Simulation summary

Calculations on HfZrV2Ge2 [P4mm] with MS2 (remark: doubtful: it includes the strain energy of another functional's geometry) yield a ΔH_mix relative to HfVGe (P4/nmm) and ZrVGe (P4/nmm) of 2.185 meV per atom.